| crystal | symmetry | case | method | remark | specific surface energy [J m⁻²] |
|---|---|---|---|---|---|
| tetragonal LaCuRhGe2(100) surface | I-4m2, No. 119 | 4.2 Å film | HSE03 | doubtful: it includes the strain energy of another functional's geometry | 1.16 |